When monoclinic O9Sm2Zr3 [C2] is calculated with HSE06 hybrid DFT (remark: 4f levels left out), the theoretical min. direct gap is 5.61 eV and the theoretical energy gap including spin-orbit interaction is 5.48 eV.